tetragonal LiInGeS4 [No. 82] by PBEsol → ρ 3.278 g/cm³, average nearest-neighbor distance ⟨dNN⟩ 2.286 angstrom, a-axis lattice constant 5.805 angstrom, cell parameter along the c axis 9.698 angstrom, average nearest-neighbor distance at the 4-coordinate Li site 2.430 angstrom
hexagonal Hf6CoGa2 intermetallic [No. 189] by LDA → volume 18 Å3/atom
tetragonal potassium lithium tin iodide KLiSn4I10 [No. 97] by optB88-vdW → formation enthalpy -1.0 eV atom⁻¹
cubic tungsten silicide WSi [No. 198], +4.5% uniaxial strain along [111] by PET-MAD-S 1.6 (machine-learned potential) → volume 15 Å3/atom
α-SrAl2O4, -0.5% biaxial strain in the (010) plane by r2SCAN → median optical transition energy 11.83 eV, strain energy 0.447 meV per atom, average in-plane stress (tensile positive) -0.813 GPa
tetragonal manganese cobalt gallium silicide Mn4Co2GaSi [No. 115] by r2SCAN → net magnetic moment μ 1.6 Bohr magnetons per atom
orthorhombic LaY2RhPd2In3 [No. 38] by MACE-MPA-0 (machine-learned potential) → frequency of the lowest Γ-point optical mode (negative values denote imaginary frequencies) 68.31 cm-1
cubic Pd2MnGa intermetallic [No. 225] by TPSS → volume 14 Å3/atom